Simulation summary

crystal & case & functional & remark & estimated outward kinetic energy of the ejected Cl atom after a recoil of 4.672 eV [eV] \\
\hline
initially bare cubic TaN(100), then modified (added Cl: 1.3 per nm²) & recoil ejection of Cl from the surface, kick along the outward normal to the Cl atom, which has 1 Cl-Ta bond to the surface and is outermost, 0.77 nm² cell at 0 K & r²SCAN molecular dynamics & not checked against measurements; the fragment may still share charge with the slab where its flight was stopped & 0.12 \\